Computed values

| Compound | Space group | System | Method | Result |
|---|---|---|---|---|
| Ga3Al2N4P | Cm | Mg substituting for Al (site 1 of 2), 1 in 6 | r2SCAN | cell parameter a 10.97 Å; b lattice parameter 3.222 Å; cell parameter along the c axis 8.143 Å; average distance from the impurity site to the 4 nearest atoms 2.086 Å; relative change in volume per atom 0.897 % |
| VTa4C5 | I4/mmm | O dopant on a C site (next to 6 Ta), 1-in-25 replacement | r2SCAN | cell parameter a 3.129 Å; cell parameter along the c axis 22.12 Å; relative change in volume per atom 0.575 % |